Computed values

rutile titanium(IV) oxide, Mg interstitial migration, doubly positive by HSE -> Em along [0 0 1] 0.37 eV
CaAlSiN3 in P21, (100) surface, ending in AlN over Ca by r²SCAN -> empty surface state depth below EC 0.94 eV, direction-averaged surface stress (tensile positive) 1.9 N/m
GaLa6Mg5 in Cmmm, no. 65, (0 1 0) facet, Mg-terminated, with Mg and 2 La beneath by r²SCAN -> direction-averaged surface stress (tensile positive) 0.4 N/m
AlCu2InTe4 in I-4, no. 82, Cu vacancy (V_Cu), Wyckoff position 2c at (0, 0.5, 0.25), growth conditions giving the defect its lowest formation energy by r²SCAN+rVV10 with HSE06 band edges -> energy of defect formation with the Fermi level at the gap centre -0.30 eV
Ba2IrO5 in Pnma, no. 62 by r²SCAN -> Ir–O nearest-neighbor distance 1.87 Å, Ba–O nearest-neighbor distance 2.69 Å
bismuth pyrotitanate in C2/m, no. 12, Pb incorporated on the Bi sublattice (Pb_Bi) by DD-RSH-CAM -> transition level (+1/-1) above Ev 1.61 eV, transition level (+1/-1) below Ec 2.88 eV
xenotime-type europium orthoarsenate, (1 0 1) facet, Eu-terminated, with 2 O beneath by r²SCAN -> shift of the outer Eu atoms toward the vacuum, relative to the slab midplane -0.30 Å
FeSb2Ti5 in I4/mcm, no. 140, (1 0 1) facet, Ti-terminated, with Sb beneath by r²SCAN -> direction-averaged surface stress (tensile positive) 1.2 N/m
Ru3Al2B2 in Cmmm, neutral B vacancy, B-rich by r²SCAN -> E_f -1.20 eV
C15 GdFe2 in Fd-3m, (111) surface, ending in half a plane of Fe over Gd by r²SCAN -> direction-averaged surface stress (tensile positive) 2.6 N/m
YAB (yttrium aluminium borate) in R32, no. 155, (01-12) facet, O-terminated, with AlBO (out of YAlB2O2), O and O beneath, from the bulk band edges by HSE -> electron affinity 1.21 eV
diamond (carbon), Cu in an interstitial position (Cu_i) by r²SCAN with HSE06 band edges -> zero-phonon line for hole capture in charge state 0 3.31 eV, lattice relaxation energy for hole capture by the 0 charge state 0.33 eV, average phonon energy for hole capture in charge state 0 85 meV, classical hole capture barrier (q = 0) 6.66 eV, PL band maximum ħω_max for radiative capture of a VBM hole in charge state 0 2.98 eV, PL band width W(300 K) for hole capture by the 0 state 0.41 eV